1. free-standing (110) slab of nonpolar orthorhombic (Pbcn) Hf0.5Zr0.5O2 with 4 cation layers, indexed with a = 5.0 Å, b = 5.7 Å, c = 5.2 Å, alternating Hf/Zr layers, coverage of 3 H2O per 39 Å² surface cell on each side: r²SCAN+rVV10 (remark: not checked against measurements; it may have no barrier to the lower form; some molecules are loosely bound and turn easily; sensitive to the arrangement of H; only metastable) effective coordination number CN_eff for cation plane 1, starting from the termination with the higher vacuum level 5.8, effective coordination number CN_eff for cation plane 2, starting from the termination with the higher vacuum level 5.8, effective coordination number CN_eff for cation plane 3, starting from the termination with the higher vacuum level 5.8, effective coordination number CN_eff for cation plane 4, starting from the termination with the higher vacuum level 6.0
2. isolated slab with 6 metal-atom layers built from bulk P42/nmc ZrO2 in the (001) orientation, hkl in the 3.6 × 3.6 × 5.2 Å cell setting, 1 NH3/26 Å² adsorbed on each face: r²SCAN+rVV10 (remark: not checked against measurements; the film left that phase as it relaxed, and what it became depends on the search) layer-resolved ECoN averaged over both slab faces, cation layer 1 from the surface 5.3, layer-resolved ECoN averaged over both slab faces, cation layer 2 from the surface 6.3, layer-resolved ECoN averaged over both slab faces, cation layer 3 from the surface 6.5
3. P-3m1 hexagonal La2O3 (01-11) film, free-standing, 6 cation layers, Miller indices referred to a 3.9 × 3.9 × 6.1 Å cell, 2×1 surface cell, 8 H2O adsorbed per 55 Å² cell on each surface: r²SCAN+rVV10 (remark: not checked against measurements) layer-resolved ECoN averaged over both slab faces, cation layer 1 from the surface 7.0, layer-resolved ECoN averaged over both slab faces, cation layer 2 from the surface 6.1, layer-resolved ECoN averaged over both slab faces, cation layer 3 from the surface 6.0